{"formula": "am-HfO2 with a surface OH concentration of 6.7 per nm²", "case": "surface Hf atom (bonded to 7 O, and to Si of the adsorbate; 3.3 Å below the adsorbate-free surface's top heavy atom) beside intact adsorbed SiH2, adsorbed at an areal density of 0.84/nm²", "xc": "PBEsol ΔSCF on r²SCAN+rVV10 geometries", "remark": "its lab check passed, but had no case like this; one small patch, and a learned potential made the glass; its calibration, in a metal, may not carry over; at best metastable, as a reacted form is lower; a bond of the surface opens; less sure for a transition metal in a compound", "core-level Hf 4f7/2 binding energy (from the vacuum level of the adsorbate-free surface, calibrated to one measured line) [eV]": 19.68}
{"formula": "β-Si3N4(0001) termination carrying 6.0 NH2 + 6.0 NH per nm²", "case": "Hf atom (in a molecule with no bond to the surface; bonded to 2 Cl and 10 C) of intact adsorbed HfCp2Cl2, adsorbed at an areal density of 0.67/nm²", "xc": "r²SCAN ΔSCF on r²SCAN+rVV10 geometries", "remark": "its lab check passed, but had no case like this; its calibration, in a metal, may not carry over; less sure for a transition metal in a compound", "core-level Hf 4f7/2 binding energy (from the vacuum level of the adsorbate-free surface, calibrated to one measured line) [eV]": 21.07}